Computed values

[r²SCAN+rVV10] In on pristine free-standing 1L h-BN (single atom), at the relaxed adatom position: Bader partial charge of indium = 0.06 e, μ_In (Hirshfeld) = 0.81 μB, total spin moment M_tot = 1 μB, shortest indium–nitrogen distance = 2.98 Å, shortest indium–boron distance = 3.27 Å
[r²SCAN on r²SCAN+rVV10 geometries] pristine am-InGaZnO4 surface, surface In atom (bonded to 4 O, and to O of the adsorbate; 1.1 Å below the adsorbate-free surface's top heavy atom) beside reacted HCOOH (split into CHO2 (on In and Zn) and H (on O)), 0.86 nm⁻² coverage (remark: one small patch, and a learned potential made the glass; other products may be lower): Bader atomic charge q(In) in the electronic ground state = 1.92 e, Bader charge of In with the core hole (hole charge included) = 2.37 e
[DFT (r2SCAN)] bixbyite In2O3, O interstitial neighboring In-site Hf, charge -1, on the In site with 6 O at 2.13 to 2.23 Å, atom: In with 7 O at 2.14 to 2.59 Å, 2.1 Å from the defect: ground-state q_Bader(In) = 1.96 e, change in In Bader charge relative to the perfect crystal = 0.03 e